Simulation summary

The (11-20) facet of GaPbIO6 [No. 149] (10.3 Å film) was studied in optPBE-vdW, where its valence band maximum below the vacuum level equals 7.37 eV.
Within hybrid DFT (HSE06), gallium replacing tin (site 4 of 6) in Pd6NiAu2Sn6 [No. 156] (1 in 18) is found to have a DOS within ~0.4 eV of EF of 0.303 states/eV per atom.
Nb substituting for Pd in Pd2In3 [P-3m1] (1 in 12) was studied in hybrid DFT (HSE06), where its DOS within ~0.4 eV of EF equals 0.292 states/eV per atom.
A neutral rhodium self-interstitial in HfRh3Ge2 [No. 194] (36-atom cell) was studied in DFT (r2SCAN), where its maximum displacement of a host atom from its unrelaxed position equals 0.409 Å.
Within DFT (r2SCAN), aluminum replacing silicon in PtSi2 [No. 58] (1 in 16) is found to have a lattice constant a of 5.682 Å, a b-axis length of 6.039 Å, a lattice parameter c of 2.807 Å, an average distance from the dopant site to its 6 nearest neighbors of 2.598 Å and a relative variation of the volume per atom of 0.477 %.
The (0001) facet of Ca2RuZn6 [No. 164] (5.8 Å film) was studied in DFT (r2SCAN), where its average nearest-neighbor distance equals 2.644 Å, its geometric slab thickness excluding atomic radii equals 3.791 Å and its minimum interatomic distance equals 2.530 Å.
Within HISS, a nanosheet of BaRh2F12 [No. 2] (2 layers) is found to have a maximum spin magnetic moment on a single atom of 1.221 μ_B.
Within DFT (r2SCAN), oxygen replacing nitrogen (site 1 of 2) in Hf2ZrN2 [No. 160] (1 in 14) is found to have a DOS within ~0.4 eV of EF of 0.541 states/eV per atom.
Within hybrid DFT (HSE06), the (11-20) surface of IrCo2Ni [P-6m2] (7.8 Å film) is found to have a computed bandgap energy of 0.00 eV.
Within hybrid DFT (HSE06), the (10-10) surface of Ru5Ir [P-62m] (8.1 Å film) (remark: doubtful: it includes the strain energy of another functional's geometry) is found to have a surface energy γ of 3.85 J/m^2.
Within HSE03, BiSbTe3 [No. 160] is found to have a computed smallest direct gap of 0.462 eV.
The (010) facet of SnGe2SeTe2 [No. 8] (4.2 Å film) was studied in hybrid DFT (HSE06), where its electron affinity (EA) equals 3.71 eV.